Computed values

nitrogen substituting for oxygen in amorphous indium gallium zinc oxide (In:Ga:Zn = 1:1:2), 3-fold O site, pre-defect distances 1.80/1.88 Å to Ga and 1.96 Å to Zn
functional: HSE06 (relaxed in HSE06)
remark: a learned potential made the glass; not checked against measurements, and a related check on crystals missed; one site in one model
effective electron correlation energy (U): 0.51 eV

Mo((CH3)3CN)2(CH3NCH2)(N(CH3)2) adsorbed on Mo(110) precovered with 24.0 B per nm², 1.75 nm² cell
functional: RPBE//rev-vdW-DF2
remark: the same calculation in rev-vdW-DF2 missed its lab check on clean surfaces; the search may have missed a lower arrangement of the layer
formation energy referenced to solid Mo and gas-phase CH4, NH3 and H2: 13.37 eV
adsorption energy difference from the bare surface (positive if weaker): 1.35 eV

Mg-Zr co-doped wurtzite AlN with 16.7% Mg and 16.7% Zr on the cation sites, (0001) thin film under +3% biaxial strain, one quasirandom Al32Mg8Zr8N48 supercell
functional: r2SCAN
remark: not checked against measurements
lattice parameter a: 3.344 Å
unit-cell edge c: 4.877 Å

gas-phase dissociative electron attachment e⁻ + PH2Ph → PHPh + H⁻
functional: ωB97M-V//ωB97X-D3(BJ)
remark: not checked against measurements
thermodynamic energy threshold E_thr at 0 K: 2.50 eV

amorphous InGaZnO_x (In/Ga/Zn molar ratio 2/3/1), O atom (bonded to 2 Ga and 1 Zn; to 1 In, 2 Ga and 1 Zn without the defect; 3.45 Å from the defect) at interstitial H (charge +1; as a hydroxyl; nearest metals Ga at 2.6 Å, Zn at 2.6 Å, Ga at 2.6 Å, Ga at 2.9 Å and Ga at 3.3 Å)
functional: HSE06 on r²SCAN geometries
remark: such values missed their lab check; a learned potential made the glass
NQCC C_Q for ¹⁷O: 5.33 MHz

gaseous SOF⁻, singlet, anion of: fluorooxosulfur
functional: ωB97X-D3(BJ)
distance between S and O: 1.520 Å
distance between S and F: 1.736 Å
angle F-S-O: 106 deg

organosilicate glass (SiCOH) with CH3/Si = 1/3 (Si30C10O55H30 model), reaction Si-O + H2O → Si-OH + H-O of one molecule with one Si-O bond, at a typical Si–O–Si linkage of 164°, breaking bond 1.6 Å, target Si bonded to 4 O, leaving O to 2 Si
functional: r²SCAN+rVV10
remark: this method missed its lab check on reaction energies; the glass is a bond-switching model
reaction energy ΔE referenced to the isolated molecule and the bare glass, negative if favorable: 0.37 eV

freestanding HfO2 membrane with (001) faces and 6 cation layers, derived from the polar oIII polymorph (Pca2_1), polar axis along c, 1×2 supercell (52 Å²) with 2 OH⁻ adsorbed on the positive surface and 2 H⁺ on the negative surface, 2 Lu substituting for Hf and 1 oxygen vacancy, dopants in the outermost cation layer of the positive polar surface
functional: LDA on r²SCAN+rVV10 geometries
remark: the same calculation in r2SCAN+rVV10 missed its lab check; includes a lasting rearrangement of the host
segregation energy from the film's middle (negative if favorable): 0.07 eV per Lu